Computed values

When the (Hf_{Zr} + Nb_{Zr}) complex in monoclinic ZrO2 (charge -1, spin 1, about C1 symmetry, nucleus: Nb with 7 O at 2.11 to 2.28 Å, part of the defect and with the most spin) is calculated with PBEsol on HSE06 geometries (remark: not checked against measurements; the sign means little, as η is near 1), the ⁹³Nb NQCC is 38.3 MHz.
When the Nb_{Ga} defect in wurtzite GaN (space group P63mc) (charge +1, spin 1/2, about C1 symmetry, nucleus: Nb with 4 N at 1.98 to 2.05 Å, part of the defect and with the most spin) is calculated with HSE06 hybrid DFT (remark: not checked against measurements), the ⁹³Nb NQCC is -67.4 MHz and the quadrupolar asymmetry parameter η_Q is 0.35.
When the (Nb_{Hf} + Sn_{Hf}) complex in baddeleyite-type HfO2 (charge 0, spin 1/2, about C1 symmetry, nucleus: Nb with 7 O at 1.98 to 2.27 Å, part of the defect and with the most spin) is calculated with DD-PBE0 on HSE06 geometries (remark: not checked against measurements), the ⁹³Nb NQCC is 123 MHz.